Relaxed structures from a DFT study of an adlayer of NH2 on Al-terminated Ni2Al3(10-11)

They can include metastable forms and reference structures, such as a clean host or a free molecule. Learned potentials proposed many of the starting structures, and made any amorphous part.

A slab (Al60H36N18Ni30), relaxed in rev-vdW-DF2 with the first 50 atoms held:
144
Lattice="11.7163 0 0 -5.5533 10.3166 0 0 0 25" pbc="T T F"
Al 5.361 1.13 6
Al 1.908 3.193 6
Al -1.546 5.256 6
Al 6.716 7.32 6
Al 3.262 9.383 6
Al 2.685 0.572 6.107
Al 8.154 1.882 6.054
Al -0.769 2.635 6.107
Al 4.7 3.946 6.054
Al 7.493 4.698 6.107
Al 1.246 6.009 6.054
Al 4.039 6.762 6.107
Al -2.208 8.072 6.054
Al 0.585 8.825 6.107
Al 6.055 10.136 6.054
Ni 9.837 0.777 7.418
Ni 6.383 2.841 7.418
Ni 2.929 4.904 7.418
Ni -0.524 6.967 7.418
Ni -3.978 9.031 7.418
Ni 7.162 0.221 7.528
Ni 3.708 2.284 7.528
Ni 0.254 4.348 7.528
Ni -3.2 6.411 7.528
Ni 5.063 8.474 7.528
Al 2.598 0.427 8.839
Al -0.856 2.49 8.839
Al 7.407 4.553 8.839
Al 3.953 6.617 8.839
Al 0.499 8.68 8.839
Al 5.391 1.179 8.892
Al 8.184 1.932 8.946
Al 1.937 3.243 8.892
Al 4.73 3.995 8.946
Al -1.517 5.306 8.892
Al 1.276 6.059 8.946
Al 6.746 7.369 8.892
Al -2.178 8.122 8.946
Al 3.292 9.433 8.892
Al 6.085 10.185 8.946
Ni 7.074 0.074 10.257
Ni 3.62 2.138 10.257
Ni 0.166 4.201 10.257
Ni -3.287 6.264 10.257
Ni 4.975 8.328 10.257
Ni 0.945 1.582 10.366
Ni 9.207 3.645 10.366
Ni 5.753 5.708 10.366
Ni 2.299 7.771 10.366
Ni -1.155 9.835 10.366
Al 5.982 10.051 11.519
Al 7.459 4.536 11.632
Al -2.244 7.974 11.648
Al 2.675 0.551 11.711
Al 4.6 3.793 11.682
Al 1.129 5.943 11.669
Al 4.029 6.757 11.742
Al 3.331 9.504 11.745
Al 8.127 1.778 11.772
Al -0.856 2.503 11.764
Al -1.485 5.357 11.813
Al 6.81 7.348 11.822
Al 5.421 1.21 11.851
Al 1.917 3.278 11.878
Al 0.495 8.77 11.861
Ni 5.679 5.463 12.931
Ni -3.976 9.167 12.919
Ni 0.793 1.299 13.006
Ni 3.032 5.149 13.04
Ni 2.192 7.62 13.016
Ni 6.533 3.007 13.106
Ni -1.393 9.701 13.181
Ni 9.223 3.516 13.251
Ni -0.609 7.157 13.415
Ni 9.771 0.86 13.586
Al 5.776 9.478 14.104
Al 7.513 5.116 14.32
Al 2.811 9.409 14.315
Al -2.939 7.713 14.411
Al -0.324 2.743 14.487
H 1.835 3.753 14.474
Al 1.238 6.068 14.525
Al 2.304 0.293 14.563
Al 5.108 0.981 14.636
Al -1.592 5.343 14.552
H 5.847 7.12 14.649
Al 4.641 4.541 14.721
H 4.323 7.541 14.672
H 3.293 2.624 14.876
N 1.067 4.159 15.041
N 5.234 7.853 15.093
Al 8.313 2.6 15.176
N 4.24 2.699 15.287
N 6.728 1.584 15.498
H 7.146 0.674 15.694
Al -0.475 8.033 15.71
H 1.32 3.985 16.026
N 7.553 4.231 16.115
Al 10.011 0.517 16.235
N -0.463 9.913 16.239
H 0.633 1.433 16.262
N -0.298 1.905 16.263
H 4.097 2.619 16.304
N 1.129 6.963 16.287
N 2.874 9.527 16.291
N 2.346 0.797 16.365
H 6.356 1.88 16.417
N -1.354 4.866 16.431
N 4.525 5.486 16.473
H 3.506 5.648 16.531
H 1.98 7.492 16.485
H -1.445 10.114 16.515
H -1.636 3.905 16.618
H 2.483 1.76 16.671
H 6.725 3.994 16.672
H -0.379 4.896 16.739
H 8.27 4.601 16.753
H 3.175 8.693 16.833
H 2.029 9.784 16.811
Al 5.214 7.483 16.992
N 8.933 1.879 17.075
H -0.268 2.501 17.102
Al -3.244 7.976 17.114
H 0.069 10.131 17.101
H 2.213 0.213 17.209
H 7.066 5.936 17.158
H 0.921 6.457 17.157
H 4.709 4.876 17.286
H -1.464 6.391 17.345
N 5.464 9.504 17.331
H -5.264 9.783 17.266
N -1.441 7.435 17.378
H 8.077 1.644 17.586
N 6.953 6.861 17.592
H 9.446 2.518 17.688
N 3.847 7.483 18.254
H -1.003 7.724 18.263
H 5.234 9.713 18.314
N -3.396 9.18 18.54
H 3.372 6.64 18.574
H 6.925 6.713 18.61
H 3.733 8.2 18.97
H -2.575 9.504 19.05
H -4.21 9.292 19.14

A slab (Al60H36N18Ni30), relaxed in rev-vdW-DF2 with the first 50 atoms held:
144
Lattice="11.7163 0 0 -5.5533 10.3166 0 0 0 25" pbc="T T F"
Al 5.361 1.13 6
Al 1.908 3.193 6
Al -1.546 5.256 6
Al 6.716 7.32 6
Al 3.262 9.383 6
Al 2.685 0.572 6.107
Al 8.154 1.882 6.054
Al -0.769 2.635 6.107
Al 4.7 3.946 6.054
Al 7.493 4.698 6.107
Al 1.246 6.009 6.054
Al 4.039 6.762 6.107
Al -2.208 8.072 6.054
Al 0.585 8.825 6.107
Al 6.055 10.136 6.054
Ni 9.837 0.777 7.418
Ni 6.383 2.841 7.418
Ni 2.929 4.904 7.418
Ni -0.524 6.967 7.418
Ni -3.978 9.031 7.418
Ni 7.162 0.221 7.528
Ni 3.708 2.284 7.528
Ni 0.254 4.348 7.528
Ni -3.2 6.411 7.528
Ni 5.063 8.474 7.528
Al 2.598 0.427 8.839
Al -0.856 2.49 8.839
Al 7.407 4.553 8.839
Al 3.953 6.617 8.839
Al 0.499 8.68 8.839
Al 5.391 1.179 8.892
Al 8.184 1.932 8.946
Al 1.937 3.243 8.892
Al 4.73 3.995 8.946
Al -1.517 5.306 8.892
Al 1.276 6.059 8.946
Al 6.746 7.369 8.892
Al -2.178 8.122 8.946
Al 3.292 9.433 8.892
Al 6.085 10.185 8.946
Ni 7.074 0.074 10.257
Ni 3.62 2.138 10.257
Ni 0.166 4.201 10.257
Ni -3.287 6.264 10.257
Ni 4.975 8.328 10.257
Ni 0.945 1.582 10.366
Ni 9.207 3.645 10.366
Ni 5.753 5.708 10.366
Ni 2.299 7.771 10.366
Ni -1.155 9.835 10.366
Al 4.588 3.888 11.643
Al 6.827 7.453 11.648
Al 5.956 10.054 11.643
Al 2.642 0.461 11.731
Al 8.049 1.802 11.667
Al -0.843 2.51 11.714
Al 7.432 4.617 11.662
Al -1.483 5.391 11.726
Al 1.155 5.94 11.699
Al -2.239 8.004 11.667
Al 3.352 9.483 11.667
Al 1.927 3.288 11.811
Al 4.013 6.693 11.754
Al 0.551 8.716 11.818
Al 5.402 1.196 11.866
Ni 0.797 1.358 13.078
Ni 6.386 3.023 13.075
Ni 9.135 3.541 13.057
Ni 2.264 7.586 13.136
Ni -3.986 9.169 13.123
Ni 9.787 0.862 13.15
Ni 2.946 5.078 13.162
Ni 5.712 5.535 13.175
Ni -0.544 7.064 13.265
Ni -1.219 9.579 13.286
H 2.921 2.054 13.949
Al 2.619 9.658 14.126
Al 6.424 7.561 14.167
Al 4.367 3.716 14.418
Al 1.349 3.791 14.433
Al 7.616 4.725 14.423
Al -1.338 5.174 14.487
Al 8.304 2.033 14.641
Al -0.87 2.477 14.601
Al -2.575 7.692 14.562
Al 2.544 0.176 14.716
Al 5.282 1.015 14.706
Al 5.803 10.146 14.682
N 3.544 1.921 14.8
Al 1.105 6.474 14.851
Al 3.757 6.785 14.993
N 5.39 5.843 15.169
N 4.935 8.387 15.198
Al -0.285 8.739 15.467
H 4.076 8.954 15.54
N 6.705 1.939 15.641
H 3.072 2.319 15.626
H 5.338 4.952 15.693
N 7.491 7.426 15.74
N 0.673 2.578 15.815
H 5.981 6.365 15.837
H 6.448 2.905 15.874
H 1.099 1.66 15.978
N 1.608 5.005 15.967
N 2.691 9.816 15.995
N 9.552 2.307 16.093
H 5.402 8.239 16.105
H 2.567 4.748 16.226
N 7.547 4.669 16.343
H 7.684 6.589 16.324
N -1.758 7.952 16.328
H -4.232 8.258 16.338
N 4.385 3.745 16.424
N -1.355 5.002 16.431
N 0.902 7.64 16.428
N 5.134 0.067 16.459
H 8.598 0.331 16.462
H 6.909 1.49 16.539
N 2.356 0.166 16.603
H 9.935 1.533 16.644
H 9.765 3.198 16.581
H 0.474 3.001 16.731
H -1.68 7.012 16.72
H 1.907 7.617 16.727
H 2.137 9.276 16.656
N 5.769 10.272 16.655
H 8.112 3.927 16.758
H 1.031 4.836 16.797
H 4.573 2.886 16.947
H 6.667 4.647 16.864
H -2.248 5.219 16.886
N 3.503 6.898 16.936
H -2.297 8.567 16.943
H -1.356 10.293 16.877
H -0.615 5.41 17.002
H -4.077 10.11 16.98
H 4.357 4.521 17.09
H 4.95 9.873 17.121
H 5.811 0.201 17.212
H -0.127 0.773 17.204
H 2.608 0.975 17.178
H 0.367 7.255 17.21
H 3.057 6.201 17.53
H 4.227 7.355 17.496
